r2SCAN+rVV10 gives Rb5Ag42 (space group P-3) a volume of 24.4 Å³/atom. r²SCAN gives Hf13C8P3S3 (space group P3m1) a volume of 15.1 Å³/atom. r²SCAN gives TaMo2Ga2B4 (space group P42/mmc) a volume of 10.8 Å³/atom. r²SCAN gives NiHg3 (space group Cmmm) a volume of 21.2 Å³/atom. r2SCANh predicts that Zn7PdTa16O48 (space group Cmmm) has a volume of 11.5 Å³/atom. r²SCAN gives BiNiO4 (space group I41md) a volume of 11.6 Å³/atom. r2SCAN+U gives MnV2O7 (space group C2/c) a volume of 10.0 Å³/atom. r²SCAN gives Ni9Al6Si10 (space group R-3m) a volume of 13.1 Å³/atom.